Computed values

HSE12s gives ordered In$_{0.5}$Ga$_{0.5}$ [P4/mmm] an electronic density of states near the Fermi level (within about 0.2 eV) of 0.362 states/eV per atom.
rVV10 gives Cr$_{4}$Ru [I4/m] (-2% biaxial strain in the (001) plane) an electronic density of states near the Fermi level (within about 0.2 eV) of 1.159 states/eV per atom.
LDA predicts that Sc$_{2}$TiGaC [P4/mmm] has an electronic density of states near the Fermi level (within about 0.2 eV) of 0.488 states/eV per atom.
HSE06 gives Co$_{3}$Ni [Pm$\bar{3}$m] (at 4.5 GPa) an electronic density of states near the Fermi level (within about 0.2 eV) of 0.405 states/eV per atom, a spin polarization near the Fermi level of -37.94 % and a largest local spin magnetic moment μ$_{spin}$ of 2.059 μB.